DFT results

crystal; case; method; result
isolated neutral Re–Bi atom pair; lowest-energy electronic state found; scalar-relativistic r²SCAN; "energy of the next electron configuration found above the lowest at 0.45 Å separation 0.96 eV; energy of the next electron configuration found above the lowest at 0.5 Å separation 0.53 eV; energy of the next electron configuration found above the lowest at 1.5 Å separation 0.27 eV; energy of the next electron configuration found above the lowest at 1.6 Å separation 0.91 eV; energy of the next electron configuration found above the lowest at 1.8 Å separation 0.46 eV; energy of the next electron configuration found above the lowest at 2 Å separation 0.50 eV"
an isolated pair of neutral Kr and Rh atoms; lowest electronic state found; scalar-relativistic r²SCAN; "energy of the next electron configuration found above the lowest at 0.35 Å separation 0.25 eV; energy of the next electron configuration found above the lowest at 0.45 Å separation 0.93 eV; energy of the next electron configuration found above the lowest at 1.1 Å separation 0.18 eV; energy of the next electron configuration found above the lowest at 1.2 Å separation 0.48 eV; energy of the next electron configuration found above the lowest at 1.3 Å separation 0.79 eV; energy of the next electron configuration found above the lowest at 1.4 Å separation 0.81 eV"
isolated neutral P–Tl atom pair; lowest-energy electronic state found; scalar-relativistic r²SCAN; "energy of the next electron configuration found above the lowest at 0.25 Å separation 0.49 eV; energy of the next electron configuration found above the lowest at 0.3 Å separation 0.39 eV; energy of the next electron configuration found above the lowest at 0.35 Å separation 0.10 eV; energy of the next electron configuration found above the lowest at 0.4 Å separation 0.05 eV; energy of the next electron configuration found above the lowest at 0.45 Å separation 0.07 eV; energy of the next electron configuration found above the lowest at 0.5 Å separation 0.12 eV"
isolated neutral S–V atom pair; lowest-energy electronic state found; scalar-relativistic r²SCAN; "energy of the next electron configuration found above the lowest at 0.9 Å separation 0.44 eV; energy of the next electron configuration found above the lowest at 1 Å separation 0.19 eV; energy of the next electron configuration found above the lowest at 1.1 Å separation 0.03 eV; energy of the next electron configuration found above the lowest at 1.2 Å separation 0.01 eV; energy of the next electron configuration found above the lowest at 1.3 Å separation 0.04 eV; energy of the next electron configuration found above the lowest at 1.4 Å separation 0.06 eV"